Pd3V [Pm-3m] / MEAM (force field) (remark: without LO-TO splitting) / maximum zone-center phonon frequency (no LO-TO splitting): 256 1/cm
Hf3Fe2Si4 [C2/m] / MACE-MPA-0 (machine-learned potential) (remark: without LO-TO splitting) / maximum zone-center phonon frequency (no LO-TO splitting): 422 1/cm